Calculated properties

## CrB-type YSi (Cmcm)
r²SCAN results
cell volume per atom: 21.7 Å³/atom